Calculations on ZrCl4 adsorbed on a full inhibitor layer of butanethiol (bound by BuSH + OH* → C4H9S* + H2O; 3.3 per nm²) on amorphous HfO2 with 6.7 OH per nm² (1.19 nm² cell) with optB88-vdW//r2SCAN+rVV10 (remark: not checked against measurements; includes a rearrangement of the surface; one patch of a glass that a learned potential made) yield an E_ads of the molecule (negative = bound) of -1.57 eV.
With transition-state theory on rev-vdW-DF2//r2SCAN+rVV10, we obtain for the reaction [C3H4F3S]* + Ru(EtCp)2 → EtCp* + [C3H4F3S]Ru(EtCp) (Ru(EtCp)2 = bis(ethylcyclopentadienyl)ruthenium) at a full inhibitor layer of CF3C2H4SH (bound by CF3C2H4SH → C3H4SF3* + ½ H2; 5.6 per nm²), less one molecule per cell, on bare TiN(100) (1.78 nm² cell, gas at 10 Pa) (remark: not checked against measurements; from a constrained structure, not a true saddle; the final products' energy is unknown; with estimated vibrations) a log10 of the net turnover frequency in s⁻¹ at 150 °C, neglecting competing reactions of -71.2, a log10 of the net turnover frequency in s⁻¹ at 250 °C, neglecting competing reactions of -57.8 and a log10 of the net turnover frequency in s⁻¹ at 350 °C, neglecting competing reactions of -48.6.
With transition-state theory on ωB97M-V//r2SCAN+rVV10, we obtain for the reaction [C6H5O]* + HfCl4 → Cl* + [C6H5O]HfCl3 at a full inhibitor layer of phenol (bound by phenol + OH* → C6H5O* + H2O; 4.1 per nm²), less one molecule per cell, on a-SiO₂ slab with 4.1 surface OH per nm² (1.45 nm² supercell, gas pressure 10 Pa) (remark: not checked against measurements; an unconfirmed saddle; one patch of a glass that a learned potential made; the slab has a lower form; with estimated vibrations) a log10 of the forward rate constant from the adsorbed state (s⁻¹) at 250 °C of 0.0.